DFT results

Mo3Ru in No. 223, slab: large
functional: RPBE
remark: +0.18 eV on another face
adsorption energy of N less that of O by RPBE: -0.37 eV